Calculated properties

L12 GaFe3 (Pm-3m, #221), (311) slab, 6.5-Å-thick slab / r²SCAN+rVV10 / magnetization M: 2.0 μ_B/atom